Simulation summary

PET-OMat-S (machine-learned potential) run on In₃GaAs₄ in R3m, at the lattice parameters of In₃GaP₄ finished: lowest zone-center optical phonon frequency (negative if imaginary) = 20.38 cm⁻¹
Stillinger-Weber (force field) run on Cd₃Hg₃S₅Se in P3m1 finished: lowest zone-center optical phonon frequency (negative if imaginary) = 31.80 cm⁻¹
rVV10 run on GeBiSb₃S₇ in P3m1 finished: lowest zone-center optical phonon frequency (negative if imaginary) = -49.90 cm⁻¹
SCAN run on HfTa in P4/mmm finished: lowest zone-center optical phonon frequency (negative if imaginary) = 35.30 cm⁻¹
MACE-MPA-0 (machine-learned potential) run on NiPb₃P₄ in I4̄2m finished: lowest zone-center optical phonon frequency (negative if imaginary) = 41.48 cm⁻¹
DFT (PBEsol) run on SiGe in P3m1, +2% biaxial strain parallel to (101̄0), zero out-of-plane strain finished: lowest zone-center optical phonon frequency (negative if imaginary) = 64.44 cm⁻¹
MACE-MPA-0 (machine-learned potential) run on PdCoGe in P6₃/mmc (remark: not the ground state) finished: lowest zone-center optical phonon frequency (negative if imaginary) = 32.57 cm⁻¹
r2SCAN meta-GGA run on D022 MoAl₃ finished: lowest zone-center optical phonon frequency (negative if imaginary) = 204.0 cm⁻¹
DFT (PBE) run on LiGa₂ in P6/mmm finished: lowest zone-center optical phonon frequency (negative if imaginary) = 81.57 cm⁻¹
MACE-MPA-0 (machine-learned potential) run on ScSbO₃ in R3̄ (remark: doubtful: it relaxed to a cell whose proportions differ from the given one's by over 8%) finished: lowest zone-center optical phonon frequency (negative if imaginary) = 115.6 cm⁻¹
PET-OMat-S (machine-learned potential) run on Fe3Ni4Hg in Pmmm finished: lowest zone-center optical phonon frequency (negative if imaginary) = 90.98 cm⁻¹
PET-MAD-S 1.6 (machine-learned potential) run on B20 cobalt monogermanide, P = 4 GPa finished: lowest zone-center optical phonon frequency (negative if imaginary) = 145.3 cm⁻¹
DFT (PBE) run on Ge₇C in P4̄3m finished: lowest zone-center optical phonon frequency (negative if imaginary) = 81.88 cm⁻¹
GFN1-xTB (tight binding) run on MoZrSe₄ in P6̄m2, +1% (0001) biaxial strain (remark: doubtful: it relaxed to a cell whose proportions differ from the given one's by over 8%) finished: lowest zone-center optical phonon frequency (negative if imaginary) = 12.25 cm⁻¹
MACE-MPA-0 (machine-learned potential) run on ScAl2InO6 in R3 finished: lowest zone-center optical phonon frequency (negative if imaginary) = 166.3 cm⁻¹
PET-OMat-S+D3(BJ) (machine-learned potential) run on K₂MgFeF₆ in C2/m finished: lowest zone-center optical phonon frequency (negative if imaginary) = 97.77 cm⁻¹
DFT-LDA run on thallium calcium chloride in Pm3̄m, at the lattice parameters of CsCaCl₃ finished: lowest zone-center optical phonon frequency (negative if imaginary) = -54.62 cm⁻¹
DFT (PBEsol) run on lithium aluminum oxide in P4₁2₁2, -1.6% (001) biaxial strain finished: lowest zone-center optical phonon frequency (negative if imaginary) = 123.9 cm⁻¹, average electronic part of the relative permittivity = 2.792, long-wavelength refractive index n∞ averaged over polarisation directions = 1.671, birefringence Δn (ne − no) = -0.019 [measured: unstrained LiAlO2 (γ, P41212): refractive index 1.6197 (single crystal, at 633 nm, in the basal plane)]
DFT-LDA run on GeSn6C in Pm finished: lowest zone-center optical phonon frequency (negative if imaginary) = 25.12 cm⁻¹
r2SCAN+D3(BJ) run on arsenic triiodide in R3̄, P = 4 GPa finished: lowest zone-center optical phonon frequency (negative if imaginary) = 53.88 cm⁻¹
DFT (PBE) run on L21-TiNi₂Al finished: lowest zone-center optical phonon frequency (negative if imaginary) = 116.0 cm⁻¹
DFT (PBEsol) run on bismuth thiophosphate in Cmcm finished: lowest zone-center optical phonon frequency (negative if imaginary) = -33.06 cm⁻¹
SevenNet-0 (machine-learned potential) run on MnFePtNi5 in Pmmm finished: lowest zone-center optical phonon frequency (negative if imaginary) = 79.85 cm⁻¹
DFT (PBEsol) run on BSb, sheet, -1% biaxial strain in its plane finished: lowest zone-center optical phonon frequency (negative if imaginary) = 95.18 cm⁻¹